r2SCAN meta-GGA run on CuIr2Y2 in #15 finished: per-atom electron population of the occupied Y(4d) states = 2.0, occupied Y 4d band centre relative to E_F = -2.68 eV, per-atom electron population of the occupied Ir(5d) states = 8.2, occupied Ir 5d band centre relative to E_F = -2.61 eV, per-atom electron population of the occupied Cu(3d) states = 9.7, occupied Cu 3d band centre relative to E_F = -2.83 eV
r2SCAN meta-GGA run on Co9La2Sc in #166 finished: La 5d partial density of states at the Fermi level per eV per La atom = 0.43, La 4f partial density of states at the Fermi level per eV per La atom = 0.085, Sc 3d partial density of states at the Fermi level per eV per Sc atom = 0.41, Co 3d partial density of states at the Fermi level per eV per Co atom = 0.78
r2SCAN meta-GGA run on ErHg in #221 finished: ε″ (interband, 0.5 eV) = 21, ε″ (interband, 0.75 eV) = 14, ε″ (interband, 1 eV) = 12, ε″ (interband, 1.25 eV) = 15, ε″ (interband, 1.5 eV) = 19, ε″ (interband, 2 eV) = 16
r2SCAN meta-GGA run on AlAuNi in #107 finished: mean atomic volume = 13.7 Å^3/atom
r2SCAN meta-GGA run on Al4Au3Ca2Ge2 in #65 finished: electronic DOS at the Fermi energy = 0.30 per eV per atom
r2SCAN meta-GGA run on GePt8Si2 in #12 finished: elastic modulus c11 = 266 GPa, elastic modulus c12 = 186 GPa, elastic modulus c13 = 171 GPa, elastic modulus c22 = 294 GPa, elastic modulus c23 = 144 GPa, elastic modulus c33 = 314 GPa
r2SCAN meta-GGA run on Ca8NiAu2 in C2/m finished: resistivity–mean free path product along the worst axis = 30.2 ×10⁻¹⁶ Ω m²
r2SCAN meta-GGA run on Al8Hf3Sc in #156 finished: enthalpy of formation = -0.51 eV/atom
r2SCAN meta-GGA run on Pd2Pt3Ti3 in #71 finished: ε″ (interband, 0.5 eV) = 31, ε″ (interband, 0.75 eV) = 25, ε″ (interband, 1 eV) = 26, ε″ (interband, 1.25 eV) = 24, ε″ (interband, 1.5 eV) = 26, ε″ (interband, 2 eV) = 22
r²SCAN+U run on AlCoO3 in #148 finished: m_h* (ab plane) = 4.2 mₑ, hole eff. mass (c direction) = 6.8 mₑ
HSE06 hybrid DFT run on Tl3BS3 in P21/m finished: theoretical direct gap E_g^dir = 2.02 eV, theoretical fundamental gap including spin–orbit effects = 1.64 eV, theoretical direct band gap with SOC = 1.87 eV
r2SCAN meta-GGA run on Hf3NiSb2Ti3 in #189 finished: mean atomic volume = 19.0 Å^3/atom